DFT results

formula; symmetry; functional; result
Ag3VTe4; P-43m; r2SCAN + spin-orbit coupling; "valence split off energy 0.29 eV; valence spin splitting 4 meV; conduction spin splitting 0.00 meV"
Ti2Pd2In; P42/mnm; r²SCAN; formation energy -0.54 eV per atom
SrAgScSe3; Pnma; r²SCAN; "field gradient Vzz (Ag) 2.59 ×10²¹ V/m²; field gradient's asymmetry (Ag) 0.32; field gradient Vzz (Sr) 2.45 ×10²¹ V/m²; field gradient's asymmetry (Sr) 0.30; quadrupole coupling size (Sr) 18.1 MHz; highest NQR line (Sr) 2.99 MHz"
Mg3IrSn3; P63/mmc; r²SCAN; volume 21.3 Å³ per atom